Calculated properties

monoclinic hafnia [No. 14], oxygen vacancy defect next to a silicon dopant on a hafnium site, at the O site with 3 Hf neighbors (average distance 2.08 Å), spin moment 0 μB in the +2 charge state and 1 μB in the +1 charge state; r2SCAN (remark: one charge is never the lowest (negative U); the host also self-traps holes; such values missed their lab check); photoluminescence linewidth at 0 K for recombination of a valence-band hole with the defect in charge state +1 0.49 eV
rutile (titania), platinum dopant on a titanium site, spin magnetic moments of 2 and 1 μB in charge states +2 and +1, respectively; HSE06 (remark: the spin is unsure; depends on the cell's size; such values missed their lab check); 0 K emission peak width (FWHM) for capture of a CBM electron by the +2 charge state 0.50 eV